We ran MACE-MPA-0 (machine-learned potential) on orthorhombic In₂SnTeO₈ (space group Cmmm) and found that its lowest optical phonon at the zone centre (negative if imaginary) is 97.59 cm⁻¹.
When monoclinic RhZn₂Ga intermetallic (space group P2₁/m) is calculated with PET-OMAD-S (machine-learned potential), the lowest optical phonon at the zone centre (negative if imaginary) is 55.22 cm⁻¹.
We ran DFT (PBEsol) on TiPt7 (space group I4/mmm) and found that its lowest optical phonon at the zone centre (negative if imaginary) is 84.49 cm⁻¹.
We ran PET-OMat-S (machine-learned potential) on tetragonal Co₅InAl₄ intermetallic (space group P4/mmm) and found that its lowest optical phonon at the zone centre (negative if imaginary) is 84.41 cm⁻¹.